Er2Co7B3 (P6/mmm): calculated and measured properties

### Lattice constant a
| source | value | notes |
|---|---|---|
| lab | 5.013 Å | 298 K |
| PBE | 4.99 Å | calculated |

### Lattice constant c
| source | value | notes |
|---|---|---|
| lab | 12.87 Å | 298 K |
| lab | 12.843 Å | 298 K |
| PBE | 12.75 Å | calculated |